{"compound": "NiAs-type LaI", "system": "r²SCAN geometry", "method": "DFT-HSE06", "remark": "the structure isn't fully relaxed; without dispersion, so weakly bound layers or chains may lie too far apart", "ballistic conductance per area (across the (0001) plane) [×10¹⁵ S/m²]": 0.118, "ballistic conductance per area (across the (10-10) plane) [×10¹⁵ S/m²]": 0.197, "ballistic conductance per area (across the (11-20) plane) [×10¹⁵ S/m²]": 0.199, "ballistic conductance per area (across the (10-11) plane) [×10¹⁵ S/m²]": 0.190}
{"compound": "titanium boride (Ti3B4)", "space_group": "Immm, #71", "system": "structure optimized with r2SCAN, axes chosen so that c > b > a", "method": "DFT-PBEsol", "ballistic conductance per area (across the (111) plane) [×10¹⁵ S/m²]": 0.618}
{"compound": "MoPt2-type VNi2", "system": "structure optimized with r2SCAN, axes chosen so that c > b > a", "method": "DFT-PBEsol", "ballistic conductance per area (across the (001) plane) [×10¹⁵ S/m²]": 0.622, "ballistic conductance per area (across the (100) plane) [×10¹⁵ S/m²]": 1.48, "ballistic conductance per area (across the (010) plane) [×10¹⁵ S/m²]": 1.17, "ballistic conductance per area (across the (110) plane) [×10¹⁵ S/m²]": 1.38, "ballistic conductance per area (across the (101) plane) [×10¹⁵ S/m²]": 1.42, "ballistic conductance per area (across the (011) plane) [×10¹⁵ S/m²]": 1.08}
{"compound": "CrB-type YSi", "system": "r²SCAN meta-GGA geometry, axes labelled b, a, c from longest to shortest", "method": "DFT-r2SCAN", "ballistic conductance per area (across the (001) plane) [×10¹⁵ S/m²]": 0.693, "ballistic conductance per area (across the (100) plane) [×10¹⁵ S/m²]": 0.189, "ballistic conductance per area (across the (010) plane) [×10¹⁵ S/m²]": 0.282, "ballistic conductance per area (across the (110) plane) [×10¹⁵ S/m²]": 0.208, "ballistic conductance per area (across the (101) plane) [×10¹⁵ S/m²]": 0.534, "ballistic conductance per area (across the (011) plane) [×10¹⁵ S/m²]": 0.656}
{"compound": "Ca2Ni12As7", "space_group": "P-6", "system": "r2SCAN structure", "method": "DFT-PBEsol", "ballistic conductance per area (across the (0001) plane) [×10¹⁵ S/m²]": 0.606, "ballistic conductance per area (across the (10-10) plane) [×10¹⁵ S/m²]": 0.316, "ballistic conductance per area (across the (11-20) plane) [×10¹⁵ S/m²]": 0.313, "ballistic conductance per area (across the (10-11) plane) [×10¹⁵ S/m²]": 0.566}
{"compound": "lutetium copper germanide (Lu3Cu4Ge4)", "space_group": "Immm, #71", "system": "structure optimized with r2SCAN, axes chosen so that c > b > a", "method": "DFT-r2SCAN", "ballistic conductance per area (across the (111) plane) [×10¹⁵ S/m²]": 0.290}
{"compound": "nickel zinc germanide (Ni2ZnGe)", "space_group": "Fm-3m, #225", "method": "DFT-r2SCAN", "remark": "not checked against measurements", "ballistic conductance per area (across the (001) plane) [×10¹⁵ S/m²]": 1.06, "ballistic conductance per area (across the (110) plane) [×10¹⁵ S/m²]": 1.04, "ballistic conductance per area (across the (111) plane) [×10¹⁵ S/m²]": 1.05, "ballistic conductance per area (mean over all planes) [×10¹⁵ S/m²]": 1.05}
{"compound": "strontium platinum germanide (SrPtGe3)", "space_group": "I4mm, #107", "system": "r²SCAN geometry", "method": "DFT-HSE06", "ballistic conductance per area (across the (001) plane) [×10¹⁵ S/m²]": 0.359, "ballistic conductance per area (across the (100) plane) [×10¹⁵ S/m²]": 0.447, "ballistic conductance per area (across the (110) plane) [×10¹⁵ S/m²]": 0.443, "ballistic conductance per area (across the (101) plane) [×10¹⁵ S/m²]": 0.442, "ballistic conductance per area (across the (111) plane) [×10¹⁵ S/m²]": 0.440}
{"compound": "tantalum nickel boride (TaNiB2)", "space_group": "Pnma, #62", "system": "r2SCAN-optimized geometry with lattice parameters b < a < c", "method": "DFT-HSE06", "ballistic conductance per area (across the (001) plane) [×10¹⁵ S/m²]": 0.206, "ballistic conductance per area (across the (100) plane) [×10¹⁵ S/m²]": 0.450, "ballistic conductance per area (across the (010) plane) [×10¹⁵ S/m²]": 0.380, "ballistic conductance per area (across the (110) plane) [×10¹⁵ S/m²]": 0.368, "ballistic conductance per area (across the (101) plane) [×10¹⁵ S/m²]": 0.387, "ballistic conductance per area (across the (011) plane) [×10¹⁵ S/m²]": 0.363}
{"compound": "B2 PdCu", "system": "r²SCAN geometry", "method": "DFT-r2SCAN", "ballistic conductance per area (across the (001) plane) [×10¹⁵ S/m²]": 0.824, "ballistic conductance per area (across the (110) plane) [×10¹⁵ S/m²]": 0.721, "ballistic conductance per area (across the (111) plane) [×10¹⁵ S/m²]": 0.758}
{"compound": "fluorite-type CoSi2", "space_group": "Fm-3m", "method": "DFT-HSE06", "remark": "not checked against measurements", "ballistic conductance per area (across the (001) plane) [×10¹⁵ S/m²]": 0.782, "ballistic conductance per area (across the (110) plane) [×10¹⁵ S/m²]": 0.800, "ballistic conductance per area (across the (111) plane) [×10¹⁵ S/m²]": 0.836, "ballistic conductance per area (mean over all planes) [×10¹⁵ S/m²]": 0.807}
{"compound": "intermetallic HfMo2", "space_group": "P63/mmc, #194", "system": "r²SCAN geometry", "method": "r2SCAN with spin–orbit coupling", "ballistic conductance per area (across the (0001) plane) [×10¹⁵ S/m²]": 0.404, "ballistic conductance per area (across the (10-10) plane) [×10¹⁵ S/m²]": 0.496, "ballistic conductance per area (across the (11-20) plane) [×10¹⁵ S/m²]": 0.501, "ballistic conductance per area (across the (10-11) plane) [×10¹⁵ S/m²]": 0.503}